Computed values

1. oxidative addition reaction Rh(CH2CHCH2)(CO) + SiH2Cl2 → RhH(CH2CHCH2)(SiHCl2)(CO) in the gas phase: ωB97X-D3(BJ) (remark: the bond is only partly broken in the product) q(Rh) (Hirshfeld, product) 0.20 e
2. Al-for-Mo substitution at the (114)[1-10] symmetric tilt grain boundary in MoSi2 with the C11b structure, on the most open Mo site of the GB, 1 solute/0.81 nm²: DFT-r2SCAN (remark: not checked against measurements) energy change on moving the solute from a substitutional site in bulk MoSi2 to the segregation site -1.80 eV
3. InGaZnO4 quenched into the amorphous state at 270 K ps⁻¹, O atom (bonded to 2 In, 1 Ga and 1 Zn; 3.29 Å from the defect) at interstitial H (charge -1; as a hydroxyl; nearest metals Zn at 2.5 Å, In at 2.7 Å, Ga at 2.9 Å, In at 3.0 Å and In at 3.0 Å): HSE06 on r2SCAN geometries (remark: such values missed their lab check; a learned potential made the glass; it may ionize in a larger cell; metals trap two of the electrons, and in HSE06 such forms are almost never as stable as charge +1) ¹⁷O quadrupole coupling constant (C_Q) -2.58 MHz
4. hydroxylated α-cristobalite SiO2(101) with 4.9 single silanols per nm², etch step (*O)SiF3 + HF(g) → *OH + SiF4(g) (HF breaking the last Si-O back bond, with a neighbouring group of the surface as the proton's relay; once the site has reacted with 2 HF), 1.63 nm² surface cell: r2SCAN+rVV10 (remark: not checked against measurements) binding energy of the reactant on the surface before reaction (negative if bound) -0.72 eV, reaction energy from the separated reactants to the separated products -0.14 eV, reaction energy from the separated reactants to the separated products, at the best site found -0.20 eV, reaction energy before product desorption, relative to the separated reactants -0.53 eV, energy to desorb the gaseous product 0.38 eV
5. gas-phase dissociative electron attachment e⁻ + Sn(allyl)Cl3 → SnCl3⁻ + allyl: B2GP-PLYP-D3(BJ)//ωB97X-D3(BJ) (remark: not checked against measurements) 0 K thermochemical limit for the reaction -1.85 eV
6. Ta_Nb at the 180° (11-20) DW in R3c-LiNbO3, wall of Y type, charge 0, defect at (0.5, 0.5, 0.5) in the non-polar parent phase's rhombohedral cell, coverage of one defect per 82 Å² of wall: r2SCAN+rVV10 (remark: not checked against measurements) defect–domain-wall binding energy (positive = attractive) 0.045 eV, magnitude of the defect energy difference between the two domains 0.000 eV
7. perovskite-type SrTiO3, (110) film, -1% biaxial epitaxial strain, Cm phase, apc ≤ bpc: DFT-PBEsol (remark: the same calculation in PBEsol on the r2SCAN+rVV10 structure missed its lab check; its symmetry isn't settled) electronic contribution to the permittivity along a 6.24, clamped-ion permittivity along the b axis 6.26, cc component of the high-frequency dielectric tensor ε∞ 6.29
8. wz-AlN with a cation-site B concentration of 16.7%, (0001) film, 0% biaxial strain, one Al40B8N48 SQS, single-domain: DFT (LDA) (remark: not checked against measurements) e33 1.45 C m⁻², e31 -0.58 C m⁻², e15 -0.24 C m⁻², e31,f -1.03 C m⁻²
9. elementary step CH2CO* → CH2C* + O* on the Si-terminated (011) surface of IrSi (axes b < a < c): rev-vdW-DF2 (remark: this method missed its lab check) barrier height from the adsorbed reactant to the transition state 1.50 eV, apparent activation barrier, referenced to the gas-phase reactant -0.57 eV
10. bare Cu(111) surface, ordered monolayer of the amine C6H7N (R-NH2 → RNH2*, R = phenyl), coverage 4.55 molecules nm⁻², 2 per surface cell: optB88-vdW on rev-vdW-DF2 geometries (remark: not checked against measurements; noisy by about 0.05 eV) work function of the surface without the monolayer 5.07 eV
11. La/Nb-codoped HfO2 in the antipolar Pbca phase, 12.5 cation% La and 12.5 cation% Nb, fully relaxed, single Hf24La4Nb4O64 SQS: DFT-PBEsol (remark: not checked against measurements) energy above the polar orthorhombic phase (Pca2_1) -3.6 meV per formula unit
12. bare (100) face of TiN, reaction Ru(PhEt)(Et-chd) → Ru(PhEt)* + Et-chd* (Ru(PhEt)(Et-chd) = (1-ethyl-1,4-cyclohexadiene)(ethylbenzene)ruthenium) at a full inhibitor layer of trimethoxy(propyl)silane (bound by Si(nPr)(OMe)3 → SiC5H13O2* + CH3O*; 1.7 per nm²), 10 Pa gas pressure, 1.78 nm² cell: transition-state theory on optB88-vdW//r2SCAN+rVV10 (remark: not checked against measurements; from a constrained structure, not a true saddle; its electronic state is in doubt; with estimated vibrations) decadic logarithm of the rate coefficient in s⁻¹ for reaction out of the adsorbed state at 250 °C -27.3